| Crystal | Method | Remark | Result |
|---|---|---|---|
| Ca dissolved in Al at 600 K | DFT (r2SCAN) | - | grain boundary segregation free energy -1.13 eV; GB segregation energy at the energetically preferred site -1.44 eV; lattice volume expansion per solute atom 17.4 Å^3 |
| PbI2/PtO2 van der Waals heterostructure | HSE06 with r2SCAN's spin-orbit shift | - | calculated energy gap of PtO2 3.43 eV; calculated energy gap of PbI2 2.54 eV |
| V contact on BAs (110) | r2SCAN with HSE06 band edges | this method failed a lab check: a barrier's change between two contacts on one III–V crystal; this method failed a lab check: a barrier's change between two nitrides or other such compounds on Si or Ge | electron barrier height 1.08 eV; hole barrier height 0.678 eV |
| I41/amd Sn(110) on P63/mcm Y5Si3(10-10) | r2SCAN+rVV10 | - | work of separation per unit area 2.33 J/m²; shortest distance across the interface 2.69 angstrom; work function of Sn minus that of Y5Si3 1.57 eV |